First-principles data

* Al2As3In4Sb3 (#115): HSE06 (remark: doubtful: it includes the strain energy of another functional's geometry) formation energy -0.3 eV/atom
* PtN2 (Pa-3), +1.5% uniaxial strain along [001], other dimensions held: PBEsol total energy per atom referenced to zero strain 4.794 meV atom⁻¹, uniaxial normal stress (compression negative) 10.83 GPa
* BaCaCo2O8 (C2): CHGNet 0.3.0 (machine-learned potential) minimum optical phonon frequency ω_min at the Γ point (imaginary modes negative) -45.83 cm^-1
* CuNd2O4 (#139): PBEsol+SOC total magnetic moment per atom 0.8 μ_B/atom
* FeNi2O6Ta (#146): OFR2 (remark: doubtful: it includes the strain energy of another functional's geometry) formation energy -1.7 eV/atom
* YAlCl6 (C2): PBEsol0 calculated minimum direct band gap 6.699 eV
* DyHO2 (#11): HSEsol total magnetic moment per atom 1.2 μ_B/atom
* Ti2SiMoC4 (P3m1): PBEsol minimum optical phonon frequency ω_min at the Γ point (imaginary modes negative) 70.60 cm^-1
* Mg4SeTe4Zn (#8): revM06 calculated energy gap 4.4 eV
* Sc2Sb2STe5, sheet: rev-vdW-DF2 (remark: doubtful) conduction band minimum below the vacuum level 4.4 eV
* C2CdFeO6 (#148), no spin: r2SCAN+rVV10 (remark: doubtful: the cells may be in different spin or electronic states, so their differences needn't come from the stated change) E − E_FM (reference started ferromagnetic) 827.2 meV per Fe atom
* CaCuO2 (#65), +3% biaxial strain in the (010) plane, other dimensions held: HSE06 total energy per atom referenced to zero strain 18.80 meV atom⁻¹, average in-plane stress (tensile positive) 8.008 GPa
* HgK4P2 (#166): B3LYP calculated energy gap 2.0 eV
* K4Cd4As2BiSb (I4mm), -3.6% biaxial strain in the (110) plane, other dimensions held: AM05 total energy per atom referenced to zero strain 16.52 meV atom⁻¹, average in-plane stress (tensile positive) -2.755 GPa
* V5Pb (Cmmm): PET-MAD-S 1.6 (machine-learned potential) compression modulus 159 GPa
* Cl3Np (#176), +1% uniaxial strain along [0001]: HSE06 calculated energy gap 3.1 eV